Simulation summary

According to transition-state theory with Eckart tunneling on ωB97M-V//ωB97X-D3(BJ), the gas-phase reaction Si(OCH3)3(CH2CH2CH3) + Si(OH)(OSiH3)3 → Si(OH)(OCH3)2(CH2CH2CH3) + Si(OCH3)(OSiH3)3 (second reactant: a molecular model of a lone silanol; surface modeled: silica) (remark: not checked against measurements; one step's saddle wasn't found in DFT) has a decadic logarithm of the fraction of reactive collisions in the infinite-pressure limit at 100 °C of -18.2, a decadic logarithm of the fraction of reactive collisions in the infinite-pressure limit at 200 °C of -16.4, a decadic logarithm of the fraction of reactive collisions in the infinite-pressure limit at 300 °C of -15.2 and a decadic logarithm of the fraction of reactive collisions in the infinite-pressure limit at 400 °C of -14.3.
At the transition-state theory with Eckart tunneling on ωB97M-V//ωB97X-D3(BJ) level, the protolytic elimination of HI from TiI₄ + PH₃ to form Ti(PH₂)I₃ in the gas phase (remark: this method missed its lab check on rates) shows a decadic logarithm of the fraction of reactive collisions in the infinite-pressure limit at 100 °C of -24.2, a decadic logarithm of the fraction of reactive collisions in the infinite-pressure limit at 200 °C of -19.8, a decadic logarithm of the fraction of reactive collisions in the infinite-pressure limit at 300 °C of -16.9 and a decadic logarithm of the fraction of reactive collisions in the infinite-pressure limit at 400 °C of -14.8.
According to transition-state theory with Eckart tunneling on ωB97M-V//ωB97X-D3(BJ), the gas-phase protolysis AlH(CH3)2 + HBr → AlH(CH3)Br + CH4 (remark: this method missed its lab check on rates) has a decadic logarithm of the fraction of reactive collisions in the infinite-pressure limit at 100 °C of -4.4, a decadic logarithm of the fraction of reactive collisions in the infinite-pressure limit at 200 °C of -4.3, a decadic logarithm of the fraction of reactive collisions in the infinite-pressure limit at 300 °C of -4.1 and a decadic logarithm of the fraction of reactive collisions in the infinite-pressure limit at 400 °C of -4.0.
At the transition-state theory with Eckart tunneling on ωB97M-V//ωB97X-D3(BJ) level, the gas-phase abstraction Ti(CH3CH(CH3)O)4 + H → Ti(CH3CH(CH2)O)(CH3CH(CH3)O)3 + H2 (remark: not checked against measurements) shows a decadic logarithm of the fraction of reactive collisions in the infinite-pressure limit at 100 °C of -7.7, a decadic logarithm of the fraction of reactive collisions in the infinite-pressure limit at 200 °C of -6.6, a decadic logarithm of the fraction of reactive collisions in the infinite-pressure limit at 300 °C of -5.8 and a decadic logarithm of the fraction of reactive collisions in the infinite-pressure limit at 400 °C of -5.3.
At the transition-state theory with Eckart tunneling on ωB97M-V//ωB97X-D3(BJ) level, the gas-phase protolysis Mo(CH2CHCH2)Cp(CO)2 + (CH3)3CNH2 → Mo((CH3)3CNH)Cp(CO)2 + CH3CHCH2 (remark: this method missed its lab check on rates) shows a decadic logarithm of the fraction of reactive collisions in the infinite-pressure limit at 100 °C of -24.5, a decadic logarithm of the fraction of reactive collisions in the infinite-pressure limit at 200 °C of -20.7, a decadic logarithm of the fraction of reactive collisions in the infinite-pressure limit at 300 °C of -18.2 and a decadic logarithm of the fraction of reactive collisions in the infinite-pressure limit at 400 °C of -16.4.
According to transition-state theory with Eckart tunneling on ωB97M-V//ωB97X-D3(BJ), the gas-phase abstraction WO2Cl2 + GeH3 → WO2Cl + GeH3Cl (remark: not checked against measurements; strong spin-orbit coupling is left out) has a decadic logarithm of the fraction of reactive collisions in the infinite-pressure limit at 100 °C of -6.1, a decadic logarithm of the fraction of reactive collisions in the infinite-pressure limit at 200 °C of -5.7, a decadic logarithm of the fraction of reactive collisions in the infinite-pressure limit at 300 °C of -5.4 and a decadic logarithm of the fraction of reactive collisions in the infinite-pressure limit at 400 °C of -5.2.
According to transition-state theory with Eckart tunneling on ωB97M-V//ωB97X-D3(BJ), the gas-phase ligand exchange Pt(CH2CHCH2)2 + GeH4 → PtH(CH2CHCH2) + GeH3CH2CHCH2 (remark: not checked against measurements) has a decadic logarithm of the fraction of reactive collisions in the infinite-pressure limit at 100 °C of -15.3, a decadic logarithm of the fraction of reactive collisions in the infinite-pressure limit at 200 °C of -12.9, a decadic logarithm of the fraction of reactive collisions in the infinite-pressure limit at 300 °C of -11.4 and a decadic logarithm of the fraction of reactive collisions in the infinite-pressure limit at 400 °C of -10.3.
According to transition-state theory with Eckart tunneling on ωB97M-V//ωB97X-D3(BJ), the vapor-phase conversion of IrCl₃ into IrH(CH₃)Cl₃ via CH₄ oxidative addition (remark: this method missed its lab check on rates; part of the path wasn't followed, so the barrier may be higher; needs a change of spin, so may be far slower; may be far slower at low pressure; strong spin-orbit coupling is left out) has a log10 reaction probability per collision (100 °C, triplet channel, high-pressure limit) of -8.9, a log10 reaction probability per collision (200 °C, triplet channel, high-pressure limit) of -7.8, a log10 reaction probability per collision (300 °C, triplet channel, high-pressure limit) of -7.1 and a log10 reaction probability per collision (400 °C, triplet channel, high-pressure limit) of -6.5.
According to transition-state theory with Eckart tunneling on ωB97M-V//ωB97X-D3(BJ), the gas-phase reaction Mo(N(CH3)2)4 + Si(NH2)4 → Mo(NHSi(NH2)3)(N(CH3)2)3 + HN(CH3)2 (second reactant: a molecular model of an amino group; surface modeled: silicon nitride) (remark: not checked against measurements; another of the model's groups binds in the highest saddle, which may lie too low) has a decadic logarithm of the fraction of reactive collisions in the infinite-pressure limit at 100 °C of -10.6, a decadic logarithm of the fraction of reactive collisions in the infinite-pressure limit at 200 °C of -9.8, a decadic logarithm of the fraction of reactive collisions in the infinite-pressure limit at 300 °C of -9.3 and a decadic logarithm of the fraction of reactive collisions in the infinite-pressure limit at 400 °C of -8.8.
At the transition-state theory with Eckart tunneling on ωB97M-V//ωB97X-D3(BJ) level, the gas-phase protolysis Ni(CH2CHCH2)Cp + (CH3)2NNH2 → Ni(CH3N(CH3)NH)Cp + CH3CHCH2 (remark: this method missed its lab check on rates) shows a decadic logarithm of the fraction of reactive collisions in the infinite-pressure limit at 100 °C of -16.6, a decadic logarithm of the fraction of reactive collisions in the infinite-pressure limit at 200 °C of -14.6, a decadic logarithm of the fraction of reactive collisions in the infinite-pressure limit at 300 °C of -13.3 and a decadic logarithm of the fraction of reactive collisions in the infinite-pressure limit at 400 °C of -12.3.
According to transition-state theory with Eckart tunneling on ωB97M-V//ωB97X-D3(BJ), the gas-phase ligand exchange Ti(N(CH3)2)2Cl2 + Si2H6 → TiH(N(CH3)2)2Cl + SiH3SiH2Cl (remark: not checked against measurements) has a decadic logarithm of the fraction of reactive collisions in the infinite-pressure limit at 100 °C of -22.6, a decadic logarithm of the fraction of reactive collisions in the infinite-pressure limit at 200 °C of -19.1, a decadic logarithm of the fraction of reactive collisions in the infinite-pressure limit at 300 °C of -16.8 and a decadic logarithm of the fraction of reactive collisions in the infinite-pressure limit at 400 °C of -15.2.
At the transition-state theory with Eckart tunneling on ωB97M-V//ωB97X-D3(BJ) level, the gas-phase reaction Ti(CH$_{3}$O)Br$_{3}$ + CH$_{3}$OH → Ti(CH$_{3}$O)$_{2}$Br$_{2}$ + HBr (remark: this method missed its lab check on rates) shows a decadic logarithm of the fraction of reactive collisions in the infinite-pressure limit at 100 °C of -7.4, a decadic logarithm of the fraction of reactive collisions in the infinite-pressure limit at 200 °C of -6.9, a decadic logarithm of the fraction of reactive collisions in the infinite-pressure limit at 300 °C of -6.6 and a decadic logarithm of the fraction of reactive collisions in the infinite-pressure limit at 400 °C of -6.3.
At the transition-state theory with Eckart tunneling on ωB97M-V//ωB97X-D3(BJ) level, the gas-phase reaction WO$_{2}$(CH$_{3}$O)Cl + CH$_{3}$OH → WO$_{2}$(CH$_{3}$O)$_{2}$ + HCl (remark: this method missed its lab check on rates) shows a decadic logarithm of the fraction of reactive collisions in the infinite-pressure limit at 100 °C of -8.6, a decadic logarithm of the fraction of reactive collisions in the infinite-pressure limit at 200 °C of -8.0, a decadic logarithm of the fraction of reactive collisions in the infinite-pressure limit at 300 °C of -7.6 and a decadic logarithm of the fraction of reactive collisions in the infinite-pressure limit at 400 °C of -7.2.
At the transition-state theory with Eckart tunneling on ωB97M-V//ωB97X-D3(BJ) level, the protolysis of cyclopentadienyl(nitrosyl)nickel by HI in the gas phase, giving NiI(NO) and cyclopentadiene (remark: this method missed its lab check on rates; spin-contaminated) shows a decadic logarithm of the fraction of reactive collisions in the infinite-pressure limit at 100 °C of -14.0, a decadic logarithm of the fraction of reactive collisions in the infinite-pressure limit at 200 °C of -11.6, a decadic logarithm of the fraction of reactive collisions in the infinite-pressure limit at 300 °C of -10.0 and a decadic logarithm of the fraction of reactive collisions in the infinite-pressure limit at 400 °C of -8.8.
At the transition-state theory with Eckart tunneling on ωB97M-V//ωB97X-D3(BJ) level, the gas-phase abstraction Rh(MeCp)(chd) + Cl → Rh(cyclo[CH2CHCHCHCHCH])(MeCp) + HCl (chd: 1,3-cyclohexadiene) (remark: not checked against measurements; in ωB97M-V at 300 °C it's limited by collisions, so only an upper bound; overstated, as the saddle lies below the reactants) shows a decadic logarithm of the fraction of reactive collisions in the infinite-pressure limit at 100 °C of 0.0, a decadic logarithm of the fraction of reactive collisions in the infinite-pressure limit at 200 °C of 0.0, a decadic logarithm of the fraction of reactive collisions in the infinite-pressure limit at 300 °C of 0.0 and a decadic logarithm of the fraction of reactive collisions in the infinite-pressure limit at 400 °C of 0.0.
At the transition-state theory with Eckart tunneling on ωB97M-V//ωB97X-D3(BJ) level, the gas-phase ligand exchange Mo((CH3)3CN)2Cl2 + Si2H6 → MoH((CH3)3CN)2Cl + SiH3SiH2Cl (remark: not checked against measurements) shows a decadic logarithm of the fraction of reactive collisions in the infinite-pressure limit at 100 °C of -17.3, a decadic logarithm of the fraction of reactive collisions in the infinite-pressure limit at 200 °C of -14.9, a decadic logarithm of the fraction of reactive collisions in the infinite-pressure limit at 300 °C of -13.4 and a decadic logarithm of the fraction of reactive collisions in the infinite-pressure limit at 400 °C of -12.2.
At the transition-state theory with Eckart tunneling on ωB97M-V//ωB97X-D3(BJ) level, the protolytic elimination of HBr from WBr₃F₂ + HF to form WBr₂F₃ in the gas phase (remark: this method missed its lab check on rates; overstated, as the saddle lies below the reactants; strong spin-orbit coupling is left out) shows a decadic logarithm of the fraction of reactive collisions in the infinite-pressure limit at 100 °C of -1.8, a decadic logarithm of the fraction of reactive collisions in the infinite-pressure limit at 200 °C of -2.3, a decadic logarithm of the fraction of reactive collisions in the infinite-pressure limit at 300 °C of -2.6 and a decadic logarithm of the fraction of reactive collisions in the infinite-pressure limit at 400 °C of -2.8.
At the transition-state theory with Eckart tunneling on ωB97M-V//ωB97X-D3(BJ) level, the gas-phase ligand-exchange reaction ScBr$_{3}$ + SiCl(CH$_{3}$)$_{3}$ → ScBr$_{2}$Cl + SiBr(CH$_{3}$)$_{3}$ (remark: not checked against measurements; overstated, as the saddle lies below the reactants) shows a decadic logarithm of the fraction of reactive collisions in the infinite-pressure limit at 100 °C of -5.1, a decadic logarithm of the fraction of reactive collisions in the infinite-pressure limit at 200 °C of -5.2, a decadic logarithm of the fraction of reactive collisions in the infinite-pressure limit at 300 °C of -5.3 and a decadic logarithm of the fraction of reactive collisions in the infinite-pressure limit at 400 °C of -5.4.
At the transition-state theory with Eckart tunneling on ωB97M-V//ωB97X-D3(BJ) level, Rh(Me-amd)(CO)$_{2}$(g) + Cl(g) → Rh(CH$_{3}$NC(CH$_{3}$)NCH$_{2}$)(CO)$_{2}$(g) + HCl(g) (Me-amd: N,N'-dimethylacetamidinate) (remark: not checked against measurements; in ωB97M-V at 300 °C it's limited by collisions, so only an upper bound; overstated, as the saddle lies below the reactants) shows a decadic logarithm of the fraction of reactive collisions in the infinite-pressure limit at 100 °C of 0.0, a decadic logarithm of the fraction of reactive collisions in the infinite-pressure limit at 200 °C of 0.0, a decadic logarithm of the fraction of reactive collisions in the infinite-pressure limit at 300 °C of 0.0 and a decadic logarithm of the fraction of reactive collisions in the infinite-pressure limit at 400 °C of -0.1.
At the transition-state theory with Eckart tunneling on ωB97M-V//ωB97X-D3(BJ) level, the gas-phase ligand exchange Co(acac)2 + AlH(CH3)2 → CoH(acac) + Al(acac)(CH3)2 (acac: acetylacetonate) (remark: not checked against measurements; in ωB97M-V at 300 °C it's limited by collisions, so only an upper bound; overstated, as the saddle lies below the reactants) shows a decadic logarithm of the fraction of reactive collisions in the infinite-pressure limit at 100 °C of 0.0, a decadic logarithm of the fraction of reactive collisions in the infinite-pressure limit at 200 °C of 0.0, a decadic logarithm of the fraction of reactive collisions in the infinite-pressure limit at 300 °C of 0.0 and a decadic logarithm of the fraction of reactive collisions in the infinite-pressure limit at 400 °C of -0.2.
According to transition-state theory with Eckart tunneling on ωB97M-V//ωB97X-D3(BJ), the gas-phase ligand-exchange reaction MoOF$_{4}$ + BCl$_{3}$ → MoOClF$_{3}$ + BCl$_{2}$F (remark: not checked against measurements) has a decadic logarithm of the fraction of reactive collisions in the infinite-pressure limit at 100 °C of -6.7, a decadic logarithm of the fraction of reactive collisions in the infinite-pressure limit at 200 °C of -6.4, a decadic logarithm of the fraction of reactive collisions in the infinite-pressure limit at 300 °C of -6.2 and a decadic logarithm of the fraction of reactive collisions in the infinite-pressure limit at 400 °C of -6.0.
At the transition-state theory with Eckart tunneling on ωB97M-V//ωB97X-D3(BJ) level, the gas-phase reaction Ni(CH$_{2}$CHCH$_{2}$)$_{2}$ + CH$_{3}$CH$_{2}$OH → Ni(CH$_{2}$CHCH$_{2}$)(CH$_{3}$CH$_{2}$O) + CH$_{3}$CHCH$_{2}$ (remark: this method missed its lab check on rates) shows a decadic logarithm of the fraction of reactive collisions in the infinite-pressure limit at 100 °C of -12.3, a decadic logarithm of the fraction of reactive collisions in the infinite-pressure limit at 200 °C of -10.9, a decadic logarithm of the fraction of reactive collisions in the infinite-pressure limit at 300 °C of -9.9 and a decadic logarithm of the fraction of reactive collisions in the infinite-pressure limit at 400 °C of -9.3.
At the transition-state theory with Eckart tunneling on ωB97M-V//ωB97X-D3(BJ) level, the gas-phase abstraction Co(EtCp)2 + OH → Co(cyclo[C(CHCH3)CHCHCHCH])(EtCp) + H2O (remark: not checked against measurements; overstated, as the saddle lies below the reactants) shows a decadic logarithm of the fraction of reactive collisions in the infinite-pressure limit at 100 °C of -0.1, a decadic logarithm of the fraction of reactive collisions in the infinite-pressure limit at 200 °C of -0.6, a decadic logarithm of the fraction of reactive collisions in the infinite-pressure limit at 300 °C of -1.1 and a decadic logarithm of the fraction of reactive collisions in the infinite-pressure limit at 400 °C of -1.5.
According to transition-state theory with Eckart tunneling on ωB97M-V//ωB97X-D3(BJ), the gas-phase reaction MoCp2 + Si(OH)(NH2)3 → MoH(OSi(NH2)3)Cp2 (second reactant: a molecular model of a silanol on nitride; surface modeled: silicon nitride) (remark: not checked against measurements; needs a change of spin, so may be far slower; another path, which needs no crossing of spins, may set the rate) has a log10 of the per-collision reaction probability for the singlet pathway at 100 °C in the high-pressure limit of -12.8, a log10 of the per-collision reaction probability for the singlet pathway at 200 °C in the high-pressure limit of -11.7, a log10 of the per-collision reaction probability for the singlet pathway at 300 °C in the high-pressure limit of -10.9 and a log10 of the per-collision reaction probability for the singlet pathway at 400 °C in the high-pressure limit of -10.3.